Calculated properties

| Compound | Space group | Method | Remark | Bulk resistivity at room temperature [micro-ohm cm] | measured |
|---|---|---|---|---|---|
| hexagonal Ti2S | P6_3/mmc, No. 194 | r2SCAN | doubtful | 96.4 | Ti2S (Pnnm): resistivity 300 μΩ cm (293 K) |
| ScPd5P | P4/mmm | r2SCAN | - | 20.0 | - |